Computed values

With DFT (r2SCAN), we obtain for a (110)-oriented surface of L21 TiFe<sub>2</sub>Sn (8.4 Å thick film) (remark: doubtful) a net moment of 0.77 μB/atom.
With DFT-PBEsol, we obtain for Co<sub>2</sub>AlO<sub>4</sub> spinel a net moment of 1.00 μB/atom.
Calculations on orthorhombic Co<sub>2</sub>PdNi (No. 47) with DFT-PBEsol yield a net moment of 1.13 μB/atom.
Calculations on a (100)-oriented surface of orthorhombic TiVO<sub>4</sub> (No. 65) (12.9 Å thick film) with DFT-PBEsol yield a net moment of 0.17 μB/atom.